First-principles data

substitutional Mo on Ni sites at the Σ3 (111)[1-10] STGB in CsCl-structured NiAl, 1.76 solute atoms/nm² by DFT (r2SCAN) (remark: not checked against measurements) → minimum E_seg with respect to an equivalent bulk NiAl site (negative if bound) -0.27 eV